Computed values

Within TASK on r2SCAN geometries, ZnSe (F-43m) with Sb replacing 3.12% of the Se atoms (6.9×10²⁰ cm⁻³) (periodic impurity array (q = 0), undoped r2SCAN latt. params., site sym. -43m, w/o SOC) (remark: not checked against measurements; another form is close in energy, and other methods may prefer it; its carriers are neither clearly free nor bound; the valence band edge is ill-defined) is found to have a theoretical ⟨E⟩ − E_v of the minority-spin impurity band in the bandgap of 0.38 eV, a theoretical lower edge of the minority-spin impurity band in the gap relative to the VBM of 0.20 eV, a theoretical energy above E_v of the top of the minority-spin impurity band in the band gap of 0.52 eV, an occupancy of the minority-spin in-gap impurity band of 67 %, a Sb site-projected character of the minority-spin impurity band (IB) within the bandgap of 39 % and a total projected weight on Sb's neighbors of the in-gap impurity states in the minority spin channel of 18 %.
1.4×10²¹ cm⁻³ O-doped GaAlAs2 (P-4m2 host, As-site dopant fraction 6.25%) (ordered alloy, periodic array of neutral dopants, at the undoped r2SCAN lattice, site symmetry mm2, no spin-orbit coupling) was studied in HSE06 on r2SCAN geometries (remark: not checked against measurements; another form is close in energy, and other methods may prefer it), where its theoretical ⟨E⟩ − E_v of the minority-spin impurity band in the bandgap equals 1.91 eV, its theoretical lower edge of the minority-spin impurity band in the gap relative to the VBM equals 1.29 eV, its theoretical energy above E_v of the top of the minority-spin impurity band in the band gap equals 2.03 eV, its occupancy of the minority-spin in-gap impurity band equals 0.0 %, its O site-projected character of the minority-spin impurity band (IB) within the bandgap equals 7 % and its total projected weight on O's neighbors of the in-gap impurity states in the minority spin channel equals 43 %.
Re-doped β-Ga2O3 (C2/m, 4.17% of Ga sites substituted, 1.6×10²¹ cm⁻³) (neutral impurity under periodic boundary conditions, site surrounded by 6 O, site-symmetry group m (C_s), cell held at the undoped r2SCAN lattice, without spin-orbit coupling) was studied in HSE06 on r2SCAN geometries (remark: not checked against measurements), where its theoretical ⟨E⟩ − E_v of the minority-spin impurity band in the bandgap equals 4.04 eV, its theoretical lower edge of the minority-spin impurity band in the gap relative to the VBM equals 3.97 eV, its theoretical energy above E_v of the top of the minority-spin impurity band in the band gap equals 4.08 eV, its occupancy of the minority-spin in-gap impurity band equals 100 %, its Re site-projected character of the minority-spin impurity band (IB) within the bandgap equals 83 % and its total projected weight on Re's neighbors of the in-gap impurity states in the minority spin channel equals 7 %.